Computed values

crystal & symmetry & functional & shear modulus [GPa] & modulus of elasticity in tension [GPa] \\
\hline
LiNi4O5 & C2/m & r2SCAN meta-GGA & 97 & 248 \\
ZrAl4C4 & P-3m1 & r2SCAN meta-GGA & 130 & 316 \\